Calculated properties

Calculations on ScCu4Cd (space group F-43m) (+2.4% biaxial strain in the (110) plane) with PET-MAD-S 1.6 (machine-learned potential) yield an energy relative to the unstrained cell of 9.610 meV/atom and a mean in-plane stress, positive in tension of 4.383 GPa.